Computed values

orthorhombic RuAs<sub>2</sub>(010)/orthorhombic CdP<sub>2</sub>(100) heterojunction
functional: r2SCAN+rVV10 with HSE06 band edges
valence band offset (RuAs<sub>2</sub> relative to CdP<sub>2</sub>): 0.11 eV
conduction band offset (RuAs<sub>2</sub> relative to CdP<sub>2</sub>): -1.01 eV

Cu(001) on SnO2(110) (rutile structure)
functional: r2SCAN+rVV10 with HSE06 band edges
n-SBH: -0.11 eV
expt.: Cu on SnO2: Schottky barrier for electrons 0.47 eV (298 K, photoresponse)

tetragonal CuGaS<sub>2</sub>(110)/cubic Si(110) heterojunction
functional: r2SCAN+rVV10 with dielectric-dependent hybrid r2SCAN band edges
remark: not checked against measurements
valence band offset (CuGaS<sub>2</sub> relative to Si): -0.70 eV
conduction band offset (CuGaS<sub>2</sub> relative to Si): 0.48 eV

P6/mmm TaB2(0001) on P-3m1 PtS2(0001)
functional: r2SCAN+rVV10
minimum interfacial distance: 2.43 angstrom
potential step due to the interface dipole: -0.58 eV

PdCu on Cd2SeTe(001)
functional: r2SCAN with HSE06 band edges
remark: this method failed its lab check
n-SBH: 0.11 eV
p-SBH: 0.98 eV

MoTe<sub>2</sub> monolayer supported on Cu<sub>3</sub>Au(111)
functional: r2SCAN+rVV10
ideal work of separation (unrelaxed): 0.906 J m-2
interface distance d: 2.653 angstrom
work function Φ of the contact: 4.937 eV
sheet-induced vacuum level shift: -0.724 eV

a-Ga<sub>0.9</sub>Sc<sub>0.1</sub>O<sub>1.5</sub>/4H-SiC interface
functional: r2SCAN with hybrid band edges
remark: a learned potential made the glass; this method failed a lab check: barrier for electrons
ΔE<sub>c</sub> (barrier for electrons): -0.804 eV

orthorhombic ZrGe<sub>2</sub>(010) on a tetragonal BiOBr(001) substrate
functional: r2SCAN+rVV10
remark: this method failed a lab check: work of separation
work of interfacial separation: 0.97 J m-2

cubic ScS(100) on a tetragonal MgGeAs<sub>2</sub>(001) substrate
functional: r2SCAN+rVV10
minimum interfacial distance: 2.63 angstrom
potential step due to the interface dipole: -2.30 eV

orthorhombic WP<sub>2</sub>(010) on a tetragonal Pt<sub>2</sub>Si(101) substrate
functional: r2SCAN+rVV10
work of interfacial separation: 1.80 J m-2
minimum interfacial distance: 2.23 angstrom
contact potential difference Φ(WP<sub>2</sub>) − Φ(Pt<sub>2</sub>Si): -0.04 eV

cubic CuBr(110)/cubic SiGe(110) heterojunction, lattice match 2
functional: DFT-HSE06
remark: this method missed its lab check
valence band offset (CuBr relative to SiGe): -0.22 eV
conduction band offset (CuBr relative to SiGe): 0.93 eV

HfSeS/ZrS<sub>2</sub> heterobilayer
functional: HSE06 with r2SCAN's spin-orbit shift
calculated E<sub>g</sub>(ZrS<sub>2</sub>): 1.981 eV
calculated E<sub>g</sub>(HfSeS): 1.411 eV